DFT results

In<sub>2</sub>MgS<sub>4</sub> (210) in P4<sub>1</sub>22, #91 by r²SCAN+rVV10 (remark: about 0.5 eV less on a face of like energy) -> VBM depth below vacuum (semi-local functional) 6.72 eV, CBM depth below vacuum (semi-local functional) 5.10 eV
hawleyite (CdS), (110) slab by r²SCAN+rVV10 -> VBM depth below vacuum (semi-local functional) 6.30 eV, CBM depth below vacuum (semi-local functional) 4.81 eV [lab value: CdS (P63mc): electron affinity 4.5 eV (approximate value); CdS (phase not stated): ionisation energy 6.7 eV (single crystal, (110) face, 1x1 surface)]
Y<sub>2</sub>SrSi<sub>3</sub>O<sub>10</sub> (100) in P-1, #2, atoms: as cut by r²SCAN+rVV10 -> VBM depth below vacuum (semi-local functional) 9.22 eV, CBM depth below vacuum (semi-local functional) 3.51 eV
CdVO3Cl in Pnma, (010) surface, against: InP by r²SCAN+rVV10 (remark: about 0.3 eV more on a face of like energy) -> VBM depth below vacuum (semi-local functional) 7.87 eV, CBM depth below vacuum (semi-local functional) 4.93 eV
CdLuCsTe<sub>3</sub> (100) in Cmcm, #63 by r²SCAN+rVV10 -> VBM depth below vacuum (semi-local functional) 4.56 eV, CBM depth below vacuum (semi-local functional) 2.75 eV
HgGd<sub>2</sub>O<sub>4</sub> (010) in C2/m, #12, atoms: as cut by r²SCAN+rVV10 -> VBM depth below vacuum (semi-local functional) 4.92 eV, CBM depth below vacuum (semi-local functional) 2.24 eV
beta-NaFeO2-type ZnGeN<sub>2</sub> (100), atoms: as cut by r²SCAN -> VBM depth below vacuum (semi-local functional) 6.20 eV, CBM depth below vacuum (semi-local functional) 3.90 eV
WBiSbO<sub>6</sub> (001) in C2, #5, against: GaAs by r²SCAN+rVV10 -> VBM depth below vacuum (semi-local functional) 6.80 eV, CBM depth below vacuum (semi-local functional) 5.12 eV
SrSn2Br6 in C2/m, (201) surface, atoms: as cut by r²SCAN+rVV10 -> VBM depth below vacuum (semi-local functional) 7.15 eV, CBM depth below vacuum (semi-local functional) 4.15 eV
Zn2GaO2N in Cmc21, (100) surface, against: water by r²SCAN+rVV10 -> VBM depth below vacuum (semi-local functional) 6.06 eV, CBM depth below vacuum (semi-local functional) 4.66 eV
Ta<sub>4</sub>HfBa<sub>3</sub>O<sub>15</sub> (100) in P4/mbm, #127, against: InP by r²SCAN+rVV10 (remark: a learned potential puts a cut that couldn't be used 0.41 J/m² lower) -> VBM depth below vacuum (semi-local functional) 6.16 eV, CBM depth below vacuum (semi-local functional) 3.41 eV
Ta<sub>2</sub>Ni<sub>2</sub>Mg<sub>2</sub>O<sub>9</sub> (01-12) in P-3c1, #165 by r²SCAN+U+rVV10 -> VBM depth below vacuum (semi-local functional) 7.07 eV, CBM depth below vacuum (semi-local functional) 3.09 eV
MgC<sub>2</sub>S<sub>2</sub>O<sub>6</sub>F<sub>6</sub> (0001) in R-3, #148 by r²SCAN+D3 -> VBM depth below vacuum (semi-local functional) 8.36 eV, CBM depth below vacuum (semi-local functional) 0.60 eV
CdRb<sub>2</sub>SiSe<sub>4</sub> (100) in I-42m, #121 by r²SCAN+rVV10 -> VBM depth below vacuum (semi-local functional) 5.95 eV, CBM depth below vacuum (semi-local functional) 3.04 eV
Ba2AuInO4 in P4/mmm, (100) surface by r²SCAN+rVV10 -> VBM depth below vacuum (semi-local functional) 3.02 eV, CBM depth below vacuum (semi-local functional) 1.06 eV
PtCs<sub>2</sub>As<sub>2</sub> (100) in Cmcm, #63, atoms: as cut by r²SCAN -> VBM depth below vacuum (semi-local functional) 3.57 eV, CBM depth below vacuum (semi-local functional) 2.47 eV
MoZnSr<sub>2</sub>O<sub>6</sub> (100) in P2<sub>1</sub>/c, #14 by r²SCAN+rVV10 -> VBM depth below vacuum (semi-local functional) 6.47 eV, CBM depth below vacuum (semi-local functional) 3.98 eV
Be<sub>2</sub>Lu<sub>2</sub>SiO<sub>7</sub> (001) in P-42<sub>1</sub>m, #113 by r²SCAN+rVV10 -> VBM depth below vacuum (semi-local functional) 3.38 eV, CBM depth below vacuum (semi-local functional) -2.20 eV
Ga<sub>2</sub>MgSiN<sub>4</sub> (210) in Pmn2<sub>1</sub>, #31 by r²SCAN -> VBM depth below vacuum (semi-local functional) 6.12 eV, CBM depth below vacuum (semi-local functional) 2.53 eV
AgMo2SbO8 in C2/m, (010) surface by r²SCAN+rVV10 -> VBM depth below vacuum (semi-local functional) 5.67 eV, CBM depth below vacuum (semi-local functional) 4.18 eV
CoNaPO<sub>4</sub> (210) in Pnma, #62 by r²SCAN+rVV10 -> VBM depth below vacuum (semi-local functional) 4.86 eV, CBM depth below vacuum (semi-local functional) 3.04 eV
ZnCd<sub>4</sub>Te<sub>5</sub> (312) in I-4, #82 by r²SCAN+rVV10 -> VBM depth below vacuum (semi-local functional) 5.50 eV, CBM depth below vacuum (semi-local functional) 4.22 eV
ScCuTeS (11-20) in P3m1, #156 by r²SCAN+rVV10 -> VBM depth below vacuum (semi-local functional) 4.43 eV, CBM depth below vacuum (semi-local functional) 3.85 eV
Ba<sub>3</sub>BO<sub>3</sub>As (11-28) in P6<sub>3</sub>/mmc, #194 by r²SCAN+rVV10 -> VBM depth below vacuum (semi-local functional) 3.00 eV, CBM depth below vacuum (semi-local functional) 1.24 eV